First-principles data

Calculations on the ligand-exchange pathway from Ru(CH3)2Cl2 + Al(CH3)3 to Ru(CH3)3Cl + Al(CH3)2Cl in the gas phase with ωB97X-D3(BJ) yield a transition-state entropy at 298 K and 1 bar (relative to the separated reactants, triplet path, step 2 of 2) of -209.9 J/(mol K) and a zero-point contribution to the transition-state enthalpy (relative to the separated reactants, triplet path, step 2 of 2) of 10.9 kJ/mol.
Calculations on the gas-phase oxygen transfer Ir(hfac)(CO)2 + N2O → IrO(hfac)(CO)2 + N2 (hfac: hexafluoroacetylacetonate) with ωB97X-D3(BJ) yield a transition-state entropy at 298 K and 1 bar (relative to the separated reactants, singlet path, step 1 of 2) of -126.0 J/(mol K) and a zero-point contribution to the transition-state enthalpy (relative to the separated reactants, singlet path, step 1 of 2) of -8.6 kJ/mol.
With ωB97X-D3(BJ), we obtain for the gas-phase reaction Ru(C2H5)Cp(CO)2 + SiH3NHSiH3 → Ru(N(SiH3)2)Cp(CO)2 + C2H6 (second reactant: a molecular model of an imide bridge; surface modeled: silicon nitride) a transition-state entropy at 298 K and 1 bar (relative to the separated reactants, singlet path, step 1 of 2) of -184.9 J/(mol K) and a zero-point contribution to the transition-state enthalpy (relative to the separated reactants, singlet path, step 1 of 2) of -9.0 kJ/mol.
With ωB97X-D3(BJ), we obtain for the gas-phase ligand exchange Cu(hfac)(cod) + BH3 → CuH(cod) + BH2OC(CF3)(CHC(CF3)(O)) (cod: 1,5-cyclooctadiene, hfac: hexafluoroacetylacetonate) a transition-state entropy at 298 K and 1 bar (relative to the separated reactants, singlet path, step 2 of 2) of -141.4 J/(mol K) and a zero-point contribution to the transition-state enthalpy (relative to the separated reactants, singlet path, step 2 of 2) of 4.3 kJ/mol.
With ωB97X-D3(BJ), we obtain for the gas-phase oxidative addition Ru(Me-amd)2(CO) + HI → RuH(Me-amd)2I(CO) (Me-amd: N,N'-dimethylacetamidinate) a transition-state entropy at 298 K and 1 bar (relative to the separated reactants, singlet path, step 2 of 2) of -164.8 J/(mol K) and a zero-point contribution to the transition-state enthalpy (relative to the separated reactants, singlet path, step 2 of 2) of 9.0 kJ/mol.
Calculations on the gas-phase ligand exchange Mo(CH2CHCH2)Cp(CO)2 + Al(CH3)2Cl → MoCpCl(CO)2 + Al(CH2CHCH2)(CH3)2 with ωB97X-D3(BJ) yield a transition-state entropy at 298 K and 1 bar (relative to the separated reactants, singlet path, step 1 of 2) of -181.1 J/(mol K) and a zero-point contribution to the transition-state enthalpy (relative to the separated reactants, singlet path, step 1 of 2) of 0.2 kJ/mol.
Calculations on the gas-phase ligand exchange Ni(CH2CHCH2)Cp + Al(C2H5)3 → Ni(C2H5)Cp + Al(CH2CHCH2)(C2H5)2 with ωB97X-D3(BJ) (remark: spin-contaminated) yield a transition-state entropy at 298 K and 1 bar (relative to the separated reactants, singlet path, step 2 of 2) of -196.5 J/(mol K) and a zero-point contribution to the transition-state enthalpy (relative to the separated reactants, singlet path, step 2 of 2) of 1.6 kJ/mol.